PET-MAD-S 1.6 (machine-learned potential) predicts that K<sub>2</sub>PbClF<sub>6</sub> (space group Fm-3m) has a lowest optical phonon at the zone centre (negative if imaginary) of -110.1 cm⁻¹.

GFN1-xTB (tight binding) predicts that Ga2AlP2As (space group Imm2) has a lowest optical phonon at the zone centre (negative if imaginary) of 78.98 cm⁻¹.

PBE+D3(BJ) gives MoWS2Te2 (space group P-6m2) (-0.75% biaxial strain in the (0001) plane) a lowest optical phonon at the zone centre (negative if imaginary) of 29.98 cm⁻¹.

rigid-ion Morse (force field) gives Zr<sub>2</sub>TiSiO<sub>8</sub> (space group Cmm2) a lowest optical phonon at the zone centre (negative if imaginary) of 179.9 cm⁻¹.